{"compound": "(110)-oriented tetragonal AlGaCu2Se4 surface", "space_group": "I-4", "method": "r²SCAN+rVV10", "surface energy γ [J/m^2]": 0.59}
{"compound": "(11-20)-oriented hexagonal ZnBaOSe surface", "space_group": "P63mc", "method": "DFT (r2SCAN)", "surface energy γ [J/m^2]": 0.48}
{"compound": "(101)-oriented HT-PtTiGe surface", "space_group": "Pnma", "method": "DFT (r2SCAN)", "surface energy γ [J/m^2]": 1.81}
{"compound": "vysotskite (palladium monosulfide)", "system": "(110) face", "method": "r²SCAN+rVV10", "surface energy γ [J/m^2]": 1.21}